DFT results

We ran transition-state theory on r2SCAN+rVV10 on the reaction AsH2C(CH3)3(g) + Cl* → AsHC(CH3)3* + HCl(g) (exchange with a surface group; the molecule's H atom bonds to the surface group's Cl atom, and the rest of the molecule stays on the surface) at a surface In atom on otherwise clean InP(001)-2×4 with mixed dimers (a neighbouring P bears H, 2.77 nm² cell) (remark: not checked against measurements; a higher saddle may lie on the way; the barrier may be largely the molecule's release from another site; the products lie above the transition state) and found that its log10 of the rate constant of crossing the barrier in s⁻¹ (from the adsorbed state, 400 °C) is -0.6, its log10 of the rate constant of crossing the barrier in s⁻¹ (from the adsorbed state, 550 °C) is 1.7 and its log10 of the rate constant of crossing the barrier in s⁻¹ (from the adsorbed state, 700 °C) is 3.4.

When Br trapped at a vacancy of Rh in RhAl (Pm-3m) is calculated with r2SCAN+rVV10 on rescaled r2SCAN geometries (remark: not checked against measurements; the small cell strains the interstitial, raising its energy), the log10 of the vacancies per host atom needed to trap half of the Br (100 °C) is -73.6, the log10 of the vacancies per host atom needed to trap half of the Br (400 °C) is -40.9 and the log10 of the vacancies per host atom needed to trap half of the Br (800 °C) is -25.7.